Simulation summary

formula, symmetry, case, functional, remark, result
cubic yttrium sesquioxide, "Ia-3, #206", "Zr(Y)–O(i) center, charge 0, spin 1/2, on the Y site with 6 O at a mean 2.28 Å, about C1 symmetry, nucleus: O with 1 Zr at 2.15 Å and 3 Y at 2.22 to 2.34 Å, 2.51 Å from the atom with the most spin", PBEsol on HSE06 geometries, this charge is never the stable one, ¹⁷O isotropic hyperfine coupling constant -3.38 MHz; anisotropic part b of the ¹⁷O hyperfine interaction (A∥ = a_iso + 2b) -5.28 MHz; ¹⁷O quadrupolar coupling constant CQ -1.59 MHz; Voronoi spin population of the atom 0.031 electrons
CHC(CH)O adsorbate on the Al/Ru-terminated RuAl(110) facet, -, -, rev-vdW-DF2, -, sum of net atomic Bader charges over the adsorbate -1.35 e; work function shift on adsorption at 1 adsorbate per 1.01 nm² 0.54 eV; upper end of the adsorbate's harmonic vibrational spectrum 2933 cm^-1
amorphous InGaZnO4 quenched at 3 K/ps, -, "In atom (bonded to 6 O; 2.13 Å from the defect) at an O vacancy (charge +2; the missing O was bonded to 1 In, 1 Ga and 1 Zn; nearest metals In at 2.1 Å, Ga at 2.4 Å, Zn at 2.7 Å, Ga at 3.6 Å and Ga at 3.7 Å)", DFT (r2SCAN), "such values missed their lab check, which had only other elements; a learned potential made the glass; includes a lasting rearrangement of the glass", indium-115 quadrupolar coupling C_Q 141 MHz; EFG asymmetry parameter η 0.80
baddeleyite-type hafnium(IV) oxide, -, "N(O)–N(O) center, on the O site with 4 Hf neighbours at a mean 2.20 Å and the O site with 4 Hf neighbours at a mean 2.20 Å, net spin 0 μB at charge 0 and 1 μB at charge -1, in a metastable form at charge 0", hybrid DFT (HSE06), one charge is never the lowest (negative U), mass-weighted structural difference ΔQ = (Σ mi ΔR_i²)^½ between charge states 0 and -1 4.87 amu^½ Å; peak atomic displacement for the 0/-1 charge-state pair 0.44 angstrom
zinc-blende GaAs, F-43m, "Ga on As's site next to a vacancy of As, net spin 0 μB at charge +1 and 1 μB at charge 0, in a metastable form at charge 0", HISS, -, mass-weighted structural difference ΔQ = (Σ mi ΔR_i²)^½ between charge states +1 and 0 6.81 amu^½ Å; peak atomic displacement for the +1/0 charge-state pair 0.57 angstrom
restructured a-SiO2 with OH groups after adsorption of 1.4 HCl molecules per nm², -, "reaction HCl(g) → HCl(surface, split or whole), 1.45 nm² cell", rev-vdW-DF2//r2SCAN+rVV10, "not checked against measurements; a rebuilt layer, which a real surface needn't reach; one patch of a glass that a learned potential made", average reaction energy from 0.7 per nm² to this coverage -0.67 eV
surface reaction MoCl4_ads → MoCl3_ads + Cl_ads on Mo(110) with 10.7 × 10¹⁴ cm⁻² of preadsorbed CO, -, 1.12 nm² cell, rev-vdW-DF2, this method missed its lab check on clean surfaces' barriers; the saddle has no imaginary mode on a rigid slab; it binds differently on the clean surface, "TS energy shift, covered minus clean surface, gas-referenced 4.59 eV"
aniline adsorbed on amorphous Ta2O5 with 4.7 OH per nm², -, "coverage 0.79 per nm², intact", HSE06-D3//r2SCAN+rVV10, "not checked against measurements; one small patch, and a learned potential made the glass; the surface is metastable, as it has a lower form", Ead (negative values indicate attraction to the surface) -1.50 eV